r²SCAN run on InAl3P4 [P-43m], K on In's site, an ordered alloy finished: minimum K–P interatomic distance in charge state -2 = 2.80 Å, K dopant offset from the lattice site at q = -2 = 0.07 Å